tetragonal MnCu3Al4 (110) (P4/mmm, tetragonal), 6.2 Å slab / HISS / magnetization M: 0.48 Bohr magnetons per atom
orthorhombic Pt2Cu5Ge (100) (Pbam, orthorhombic), 13.1 Å slab / r2SCAN / electronic density of states near the Fermi level (within about 0.2 eV): 0.333 states/eV per atom
hexagonal La3Sc2Ge3 (P63/mcm, hexagonal), neutral N_{i}, relative to the pure elements, supercell of 32 atoms / OFR2 (remark: doubtful: it includes the strain energy of another functional's geometry) / E_f: -3.33 eV
monoclinic CuIn2Bi2 (C2/c, monoclinic), Ag_{In}, 1 out of 12 / HSE06 / electronic density of states near the Fermi level (within about 0.4 eV): 0.352 states/eV per atom